First-principles data

Q: What does DFT (PBEsol) give for a neutral Co vacancy (next to 9 Co and 3 Ni) in Co4Ni3 (space group P63/m) (28-atom cell, Ni-rich)?
A: The defect formation enthalpy ΔH_f is 1.99 eV.